Simulation summary

Compound; Space group; Theory; Result
KAgSn2Cl6; #1; r²SCAN+rVV10; "nearest-neighbour Sn–Cl distance 2.54 Å; nearest-neighbour Ag–Cl distance 2.66 Å; nearest-neighbour K–Cl distance 3.14 Å"
MgAg2Al; #225; DFT (r2SCAN); "nearest-neighbour Ag–Al distance 2.80 Å; nearest-neighbour Mg–Ag distance 2.80 Å"
Zr3Rh2Au3; #189; DFT (r2SCAN); "nearest-neighbour Zr–Rh distance 2.72 Å; nearest-neighbour Rh–Au distance 2.85 Å"
AgZnIn; #156; DFT (r2SCAN); "nearest-neighbour Ag–Zn distance 2.71 Å; nearest-neighbour Zn–In distance 2.94 Å"
Sc12MgCo5; #71; DFT (r2SCAN); "distance between nearest cobalt atoms 2.17 Å; nearest-neighbour Sc–Co distance 2.51 Å; nearest-neighbour Sc–Mg distance 3.15 Å"
BaSrCaWO6; #2; DFT (r2SCAN); "nearest-neighbour W–O distance 1.92 Å; nearest-neighbour Ca–O distance 2.28 Å; nearest-neighbour Sr–O distance 2.56 Å; nearest-neighbour Ba–O distance 2.71 Å"
Li2NiTiO4; #10; r²SCAN+U; "nearest-neighbour Ti–O distance 1.94 Å; nearest-neighbour Li–O distance 2.05 Å; nearest-neighbour Ni–O distance 2.06 Å"
Os4Al13; #12; DFT (r2SCAN); "nearest-neighbour Os–Al distance 2.46 Å; distance between nearest aluminum atoms 2.58 Å"
C18H11BF5NO; #2; r²SCAN+rVV10; "nearest-neighbour C–H distance 1.08 Å; nearest-neighbour C–O distance 1.32 Å; nearest-neighbour C–F distance 1.34 Å; nearest-neighbour C–N distance 1.35 Å; distance between nearest carbon atoms 1.36 Å; nearest-neighbour B–F distance 1.39 Å"
RbCdGeP2; #2; r²SCAN+rVV10; "nearest-neighbour Ge–P distance 2.34 Å; nearest-neighbour Cd–P distance 2.54 Å; nearest-neighbour Rb–P distance 3.33 Å"
U2SbO2; I4/mmm; DFT (r2SCAN); "nearest-neighbour U–O distance 2.34 Å; nearest-neighbour U–Sb distance 3.36 Å"
CaLaPt2Zn4; #38; DFT (r2SCAN); "nearest-neighbour Pt–Zn distance 2.61 Å; nearest-neighbour La–Pt distance 2.85 Å; nearest-neighbour Ca–Pt distance 2.86 Å"
Li2PtBr6; #162; r²SCAN+rVV10; "nearest-neighbour Pt–Br distance 2.49 Å; nearest-neighbour Li–Br distance 2.67 Å"
KCa2AcTe4; #10; r²SCAN+rVV10; "nearest-neighbour Ca–Te distance 3.17 Å; nearest-neighbour Ac–Te distance 3.31 Å; nearest-neighbour K–Te distance 3.35 Å"
K2LaPuO6; #225; r²SCAN+U; "nearest-neighbour Pu–O distance 2.00 Å; nearest-neighbour La–O distance 2.37 Å; nearest-neighbour K–O distance 3.10 Å"
Sr2Ag2In; #15; DFT (r2SCAN); "distance between nearest silver atoms 2.85 Å; nearest-neighbour Ag–In distance 2.93 Å; nearest-neighbour Sr–Ag distance 3.29 Å"